First-principles data

crystal  system  method  remark  mean energy of the Ce f level in the conduction band (above the valence band edge) [eV]  bottom of the Ce f level in the conduction band (above the valence band edge) [eV]  top of the Ce f level in the conduction band (above the valence band edge) [eV]  filling of the Ce f level in the conduction band [%]  share on Ce of the Ce f level in the conduction band [%]
cubic SrTiO3 (Pm-3m) with a 12.5% Ce fraction on the Ti sublattice (2.1×10²¹ cm⁻³)  periodic charge-neutral doping, pristine r2SCAN lattice constants, SOC not included  HSE06 on r2SCAN geometries  not checked against measurements; forms that distort the whole host were lower  5.55  5.07  6.14  0.0  65